Calculated properties

compound	symmetry	case	method	remark	result
rhombohedral AlLaO<sub>3</sub>	R-3c, #167	substitutional Ge on the Al site, charge +1, atom: O with 1 Ge at 1.89 Å, 1 Al at 1.94 Å and 4 La at 2.55 to 2.90 Å, 1.9 Å from the defect	r²SCAN ΔSCF	such values missed their lab check	change in oxygen 1s binding energy from its perfect-crystal value 0.52 eV; initial-state term of ΔE<sub>B</sub>(O 1s) (defective minus perfect crystal) 0.64 eV; final-state relaxation contribution to the O 1s BE shift from the perfect-lattice value -0.12 eV
cyclo[C(CHCH<sub>3</sub>)CHCHCHCH]* + O* → cyclo[C(CHCH<sub>2</sub>)CHCHCHCH]* + OH* on Ni(111)	-	-	harmonic transition-state theory on r²SCAN+rVV10//rev-vdW-DF2	the same calculation in rev-vdW-DF2 missed its lab check on barriers	log10 of the forward rate coefficient in s⁻¹ per surface site at 200 °C, for unit coverages of the reactants 5.2; log10 of the forward rate coefficient in s⁻¹ per surface site at 300 °C, for unit coverages of the reactants 6.5; log10 of the forward rate coefficient in s⁻¹ per surface site at 400 °C, for unit coverages of the reactants 7.5; log10 k<sub>b</sub> (s⁻¹ per site, unit coverages) at 300 °C 3.0
clean (110) surface of RuAl	-	Al atom (bonded to 2 C, and to 2 Ru of the surface) of intact adsorbed AlHMe2, surface coverage 1.00 nm⁻²	PBEsol ΔSCF on r²SCAN+rVV10 geometries	not checked against measurements; partly dissociated, with a bond stretched by over 18%; at best metastable, as a reacted form is lower	core-level Al 2p3/2 binding-energy shift (relative to Al bonded to H and 2 C in gaseous AlHMe2, after adding the adsorbate-free surface's work function) -3.15 eV
m-HfO<sub>2</sub>	-	substitutional As on the O site, charge +1, on the O site with 3 Hf at 2.04 to 2.14 Å, atom: Hf with 6 O at 2.08 to 2.23 Å and 1 As at 2.50 Å, 2.4 Å from the defect	HSE06 ΔSCF on r²SCAN geometries	such values missed their lab check, which had only other elements; the frozen core may make Hf's shifts 10 to 20% too large	change in hafnium 4f binding energy from its perfect-crystal value -0.33 eV
amorphous InGaZnO<sub>4</sub> with a low mass density of 5.24 g cm⁻³	-	O atom (of those within 4 Å) whose 1s level changes most at an O vacancy (charge 0)	LAK on r²SCAN geometries	such values missed their lab check; a learned potential made the glass; some sites aren't minima in HSE06; some sites include a lasting rearrangement of the glass	mean magnitude of the ¹⁷O quadrupolar coupling constant C_Q over 32 sites 3.78 MHz; minimum absolute nuclear quadrupole coupling constant C_Q of oxygen-17 among 32 sites 1.13 MHz; max abs(C_Q) of ¹⁷O over 32 sites 5.73 MHz; variability (1 SD) in the magnitude of the ¹⁷O QCC (C_Q) across 32 sites 1.38 MHz; 4-site mean of the magnitude of C_Q = eQV_zz/h for O-17 bound to 1 Ga and 2 Zn 5.03 MHz; 3-site mean of the magnitude of C_Q = eQV_zz/h for O-17 bound to 1 Ga and 3 Zn 2.23 MHz
amorphous In-Ga oxide (In:Ga = 1:1)	-	O atom (bonded to 3 In and 1 Ga at 2.12 to 2.27 Å), defect-free, quenched sample 2	r²SCAN with semicore states	such values missed their lab check; a learned potential made the glass	¹⁷O NMR quadrupolar coupling parameter C_Q -2.42 MHz
bimolecular surface reaction of Al(CH<sub>3</sub>)<sub>2</sub> and MoOF<sub>4</sub> adsorbates to Al(CH<sub>3</sub>)<sub>2</sub>F and MoOF<sub>3</sub> adsorbates on the (110) face of molybdenum	-	-	harmonic transition-state theory on rev-vdW-DF2	this method missed its lab check on barriers; only an estimate, as no saddle converged	log10 of the forward rate coefficient in s⁻¹ per surface site at 200 °C, for unit coverages of the reactants 11.9; log10 of the forward rate coefficient in s⁻¹ per surface site at 300 °C, for unit coverages of the reactants 12.1; log10 of the forward rate coefficient in s⁻¹ per surface site at 400 °C, for unit coverages of the reactants 12.2
H-terminated Si<sub>0.5</sub>Ge<sub>0.5</sub>(100)-(2×1) surface with one H per dimer atom	-	etch step (*Si)GeH3 + H(g) → *Si• + GeH4(g) (H• breaking the last Ge-Si back bond, from the Ge side; once the site has reacted with 2 H2), initial bond lengths at one Ge site: Ge–H 1.53, 1.53, 1.54 Å, Ge–Si 2.39 Å, cell area 1.22 nm²	RPBE//r²SCAN+rVV10	not checked against measurements; one random arrangement of the alloy	reaction energy ΔE = E(separated products) − E(separated reactants) -1.76 eV; energy change from the separated reactants to the products as adsorbed, desorption not included -1.59 eV; E<sub>des</sub>(product) -0.17 eV
cubic TiSrO<sub>3</sub>	-	interstitial Na, each chemical potential set to the energy per atom of the pure element	HSE06 hybrid DFT	a lower state may be missing; not checked against measurements	midgap formation energy 1.72 eV; equilibrium charge state for a mid-gap Fermi level 1 e; defect formation energy at the valence band maximum (q = +1) 0.05 eV
aqueous-phase scission of the silicon–germanium bond in Si(GeH<sub>3</sub>)F<sub>2</sub>-GeH<sub>3</sub> (a molecular model for SiGe) by HF	-	associative attack at 1 molar etchant, with 3 more water molecules included explicitly	r²SCAN-D4/SMD//B3LYP-D4	this method missed its lab check; in ωB97M-V/SMD it lies below a neighboring minimum, so is no barrier from that side	free energy of the third transition state (2 hydrogen transfers) relative to the isolated reactants at 25 °C 44.9 kJ mol⁻¹
Al on Se's site in free-standing monolayer 2H-WSe2	-	-	HSE06 hybrid DFT	a charge is only barely stable	most positive stable charge state 1 e; minimum stable defect charge q<sub>min</sub> -1 e
gaseous AuH⁺	-	doublet, cation of: gold monohydride	ωB97X-D3(BJ)	-	zero-point energy E<sub>ZP</sub> 0.138 eV; vibrational frequency (harmonic) 2234 1/cm
ZnIr<sub>5</sub>Mg<sub>2</sub>B<sub>2</sub>	P4/mbm, #127	DFT-r2SCAN optimised crystal structure	r²SCAN with spin–orbit coupling	-	ballistic conductance per unit area across the (001) plane 0.800 ×10¹⁵ S/m²; ballistic conductance per unit area across the (100) plane 0.323 ×10¹⁵ S/m²; ballistic conductance per unit area across the (110) plane 0.301 ×10¹⁵ S/m²; ballistic conductance per unit area across the (101) plane 0.766 ×10¹⁵ S/m²; ballistic conductance per unit area across the (111) plane 0.737 ×10¹⁵ S/m²
quartz (SiO<sub>2</sub>)	P3<sub>2</sub>21, #154	substitutional Mg on the Si site, total magnetization (μB): 1 for q = -1, 0 for q = -2	r2SCAN meta-GGA	-	configuration coordinate displacement ΔQ for the -1/-2 transition 1.41 amu^½ Å; maximum atomic displacement between charge states -1 and -2 0.09 Å
the gas-phase dissociative ionization e⁻ + C2F3 → C2F2 + F⁺ + 2 e⁻	-	parent molecule: trifluorovinyl radical	CCSD(T)//ωB97X-D3(BJ)	not checked against measurements	minimum energy thermochemically required for the reaction at 0 K 20.44 eV
amorphous phase of In-Ga-Zn-O with 4:2:3 cation stoichiometry	-	13 O atoms (those within 4 Å of the defect) at interstitial H (charge -1; as H on metal; nearest metals In at 1.8 Å, In at 2.2 Å, Zn at 2.4 Å, In at 2.5 Å and In at 3.1 Å)	r2SCAN meta-GGA	not checked against measurements; a learned potential made the glass; usually not the lowest form at this charge; without the cell's charged background, about 0.2 eV higher per unit of positive charge	average O 1s XPS binding-energy shift (initial-state approximation, referenced to the same atoms without the defect) -0.14 eV
Ga dangling bond back-bonded to three N atoms near the interface of Si<sub>3</sub>N<sub>4</sub> on the polar faces of Al<sub>0.25</sub>Ga<sub>0.75</sub>N	-	0.6 Å into the Al0.25Ga0.75N from interface 1, the metal face, (0001), of Al0.25Ga0.75N against Si3N4, total charge 0, reaction: Ga• + H2 → Ga-H + H	r²SCAN+rVV10	one path at one site in one model; the released atom ends up bonded, not free; an end point may not be fully relaxed; not checked against measurements	ΔE<sub>FS</sub> vs. DB⁰ + H<sub>2</sub>(g) 0.84 eV; reaction energy at infinite separation of reactants and products 1.09 eV
isolated neutral Br–Zr atom pair	-	spin treatment: unrestricted, state: lowest found	scalar-relativistic MP2	unlike r2SCAN's	net number of unpaired spins at a separation of 1.2 Å 1; net number of unpaired spins at a separation of 1.4 Å 1
isolated neutral S–Cr atom pair	-	pair potential normalized to the Coulomb repulsion of the bare nuclei, lowest electronic state obtained	scalar-relativistic r²SCAN	not checked against measurements	φ(r = 0.2 Å) 0.268; φ(r = 0.25 Å) 0.215; φ(r = 0.3 Å) 0.169; φ(r = 0.35 Å) 0.134; φ(r = 0.4 Å) 0.108; φ(r = 0.45 Å) 0.0882
wz-GaN with a cation-site Lu concentration of 16.7%	-	(0001) film, ε<sub>xx</sub> = ε<sub>yy</sub> = +2%, single SQS cell (Ga<sub>40</sub>Lu<sub>8</sub>N<sub>48</sub>), single ferroelectric domain	GGA-PBEsol	not checked against measurements	elastic constant C<sub>11</sub> 263 GPa; elastic constant C<sub>12</sub> 108 GPa; elastic constant C<sub>13</sub> 101 GPa; elastic constant C<sub>33</sub> 245 GPa; elastic constant C<sub>44</sub> 82 GPa
gas-phase reaction C2H4 → CH2CH + H	-	-	ωB97M-V//PBE0-D3(BJ) in PySCF	-	enthalpy change for the reaction at 298 K 462.2 kJ mol⁻¹
tetragonal (P42/nmc) Hf0.5Zr0.5O2 with Sc on 6.25% of the cation sites and compensating vacancies on 1.56% of the O sites	-	clamped to the polar phase's (001) plane at -1% biaxial strain, in its own lowest orientation, one quasi-random Hf15Zr15Sc2O63 cell	GGA-PBEsol	not checked against measurements	min(a<sub>pc</sub>, b<sub>pc</sub>, c<sub>pc</sub>) 4.984 Å; intermediate pseudocubic lattice parameter 5.071 Å; maximum pseudocubic lattice parameter 5.181 Å
[Cu(C<sub>3</sub>H<sub>3</sub>NS)(H<sub>2</sub>O)<sub>5</sub>]²⁺ complex in water	-	octahedral, doublet, ligand bound by 1 ring N; ligand, in any protonation state: thiazole	ωB97M-V/SMD//B3LYP-D4 with no outer waters	-	E<sub>HOMO</sub> -9.962 eV; lowest virtual orbital energy ε<sub>L</sub> (possibly a diffuse state) -1.018 eV; continuum solvation energy -826.5 kJ mol⁻¹; dipole moment about the center of mass 12.48 D
amorphous oxide of Ga and Zn in the atomic ratio 1:5	-	Zn atom (bonded to 4 O; 3.03 Å from the defect) (the lower in coupling of 2 such) at an O vacancy holding two H (charge 0; as two H on metals; the missing O was bonded to 2 Ga and 1 Zn; nearest metals Ga at 1.7 Å, Zn at 1.9 Å, Ga at 2.9 Å, Zn at 3.4 Å and Zn at 3.6 Å)	LAK on r²SCAN geometries	such values missed their lab check; a learned potential made the glass; includes a lasting rearrangement of the glass	C_Q (e²qQ/h) of ⁶⁷Zn -21.8 MHz